First-principles data

With PET-MAD-S 1.6 (machine-learned potential), we obtain for rhombohedral indium gallium aluminum antimonide In2GaAl2Sb5 (R3m, no. 160) an arithmetic mean of the Voigt and Reuss shear moduli of 23.48 GPa, an E_VRH of 60.24 GPa, a ν_VRH of 0.283, an empirical-model Hv of 3.545 GPa, a polycrystalline longitudinal elastic wave velocity v_l of 3.914 km s⁻¹ and a polycrystalline transverse sound velocity of 2.153 km s⁻¹.